Calculated properties

Task: estimate the HSE result for the (010) SrNi₂Fe(PO₄)₃ surface (space group Imma) (terminated by a half layer of O over a half layer of SrPO₂, a half layer of O and NiO₂, from the bulk band edges).
Answer: electron affinity (EA) 4.96 eV